First-principles data

| Compound | Space group | System | Method | Remark | Result | experiment |
|---|---|---|---|---|---|---|
| CaCuPdZn | R3m, #160 | (11$\bar{2}$0) slab, 4.3 Å slab | r2SCAN+D3(BJ) | - | calculated E$_g$ 0.00 eV | - |
| AgCuGa$_4$ | P4/mmm, #123 | lead replacing silver ($\mathrm{Pb_{Ag}}$), substituted fraction x = 1/4 | r2SCAN+rVV10 | - | energy of substitution 0.72 eV | - |
| zinc-blende ZnS | F-43m | Te substituting for S, 1 in 16 | DFT-r2SCAN | - | calculated largest gap near E$_F$ 2.454 eV; calculated occupied-unoccupied gap 2.454 eV | undoped ZnS (zinc blende, F-43m): band gap = 3.68 eV (direct, bulk) |
| LaFe2C2 | Fddd | (010) surface, 8.5 Å film | DFT-PBEsol | - | γ$_{surf}$ 1.66 J/m^2 | - |
| AgAl$_2$CuTe$_4$ | I$\bar{4}$2m, #121 | (100) slab, 9.1 Å slab | DFT-HSE06 | - | calculated smallest direct gap 1.498 eV | - |
| SrYAuSe3 | P21/m | - | DFT-PBEsol | - | bulk modulus K 49 GPa | - |
| SrCaPb4Sn2Te8 | I4/mmm | - | DFT-r2SCAN | - | average electron effective mass 0.15 m_e | - |
| AlAu$_2$CaGa | P4/nmm, #129 | (100) slab, 8.6 Å slab | DFT-PBEsol | doubtful | density of electronic states g(E) within roughly 0.2 eV on either side of the Fermi level 0.396 states/eV per atom | - |
| FeB-type titanium monosilicide | Pnma, #62 | silver replacing titanium ($\mathrm{Ag_{Ti}}$), substituted fraction x = 1/16 | DFT-r2SCAN | - | energy of substitution 3.53 eV | - |
| BaPt2Al2 | P4/nmm | (100) surface, 8.9 Å film | PBEsol+SOC | doubtful | density of electronic states g(E) within roughly 0.2 eV on either side of the Fermi level 0.464 states/eV per atom | - |
| chalcopyrite silver selenogallate | I$\bar{4}$2d, #122 | rhodium replacing silver ($\mathrm{Rh_{Ag}}$), substituted fraction x = 1/8 | DFT-r2SCAN | doubtful | M$_{tot}$ per cell 0.148 Bohr magnetons; highest spin moment of any atom 0.104 Bohr magnetons | - |
| Co$_3$CuNi$_4$ | P4mm, #99 | platinum replacing nickel ($\mathrm{Pt_{Ni}}$) (next to 4 Cu and 8 Ni), 25% Pt doping | DFT-PBEsol | - | lattice constant a 2.546 angstrom; unit-cell edge length c 13.86 angstrom; average bond length at the dopant site (12 nearest neighbors) 2.605 angstrom; relative change in volume per atom 6.900 % | - |